First-principles data

zinc-blende Si₀.₅Ge₀.₅ (No. 216), Au-on-Si substitution (AuSi), an ordered alloy, charge +1, spin 1, about C1 symmetry, nucleus: Au with 4 Ge at 2.49 to 2.53 Å, part of the defect and with the most spin
functional: PBEsol on HSE06 geometries
remark: the ground state is unsure
net spin within the atom's Voronoi cell: 0.262 electrons

AlN (aluminium nitride), B-O pair (BAl–ON), charge 0, spin 1/2, about Cs symmetry, nucleus: Al with 4 N at 1.87 to 1.92 Å, 3.09 Å from the atom with the most spin, mean of 2 alike
functional: HSE06 hybrid DFT
net spin within the atom's Voronoi cell: 0.012 electrons
integrated s spin density inside the atomic PAW sphere: 0.002 electrons
p-orbital spin population in the atom's PAW sphere: 0.002 electrons
d contribution to the site's PAW-sphere spin magnetisation: 0.002 electrons